We ran r²SCAN on a neutral C vacancy (VC) in Ti₂NbCN₂ [P3m1, No. 156] (24-site supercell) and found that its average displacement of first-nearest-neighbor atoms away from the defect site is 0.055 Å and its largest atomic shift in the host crystal is 0.075 Å.
We ran r²SCAN on a neutral Os vacancy (VOs) in A15 Mo₃Os [Pm-3n, No. 223] (32-site supercell) and found that its average displacement of first-nearest-neighbor atoms away from the defect site is -0.050 Å and its largest atomic shift in the host crystal is 0.050 Å.
When a neutral B vacancy (VB) in LaB₆ [Pm-3m, No. 221] (28-site supercell) is calculated with GGA-PBEsol, the average displacement of first-nearest-neighbor atoms away from the defect site is -0.024 Å and the largest atomic shift in the host crystal is 0.038 Å.
When neutral Se on the Mo site (SeMo) in ordered W₀.₅Mo₀.₅Se₁.₅Te₀.₅ [P3m1, No. 156] (24-site supercell) is calculated with rev-vdW-DF2, the average displacement of first-nearest-neighbor atoms away from the defect site is 0.107 Å and the largest atomic shift in the host crystal is 0.239 Å.
We ran GGA-PBE on neutral Cl on the Br site (ClBr) (site 1 of 2) in Li₃Cl₂Br [P3m1, No. 156] (36-site supercell) and found that its average displacement of first-nearest-neighbor atoms away from the defect site is -0.128 Å and its largest atomic shift in the host crystal is 0.148 Å.
When neutral Ti on the Sr site (TiSr) in SrTiO₂Se [P4mm, No. 99] (30-site supercell) is calculated with GGA-PBEsol, the average displacement of first-nearest-neighbor atoms away from the defect site is -0.160 Å and the largest atomic shift in the host crystal is 0.189 Å.
We ran GGA-PBEsol on a neutral O vacancy (VO) (next to 1 Ge, 1 Si and 1 Sn) in ordered Ge₀.₅Sn₀.₂₅Si₀.₂₅O₂ [Immm, No. 71] (36-site supercell) and found that its average displacement of first-nearest-neighbor atoms away from the defect site is -0.073 Å and its largest atomic shift in the host crystal is 0.533 Å.
When a neutral In vacancy (VIn) in ordered In₀.₂₅Ga₀.₂₅Al₀.₅P [P-42m, No. 111] (32-site supercell) is calculated with GGA-PBE, the average displacement of first-nearest-neighbor atoms away from the defect site is -0.152 Å and the largest atomic shift in the host crystal is 0.152 Å.
When a neutral As vacancy (site 4 of 6) in GaAl5As6 [Cm] (36-atom cell) is calculated with r²SCAN, the average displacement of first-nearest-neighbor atoms away from the defect site is -0.140 Å and the largest atomic shift in the host crystal is 0.407 Å.
We ran GGA-PBEsol on neutral N on the C site (NC) in Ta₄CN [P-3m1, No. 164] (24-site supercell) and found that its average displacement of first-nearest-neighbor atoms away from the defect site is -0.001 Å and its largest atomic shift in the host crystal is 0.006 Å.
When a neutral Cl vacancy (VCl) in hexagonal perovskite RbNiCl₃ (30-site supercell) is calculated with r²SCAN, the average displacement of first-nearest-neighbor atoms away from the defect site is 0.056 Å and the largest atomic shift in the host crystal is 0.152 Å.
When a neutral In vacancy in InAl3O6 [R3] (40-atom cell) is calculated with GGA-PBEsol, the average displacement of first-nearest-neighbor atoms away from the defect site is 0.082 Å and the largest atomic shift in the host crystal is 0.244 Å.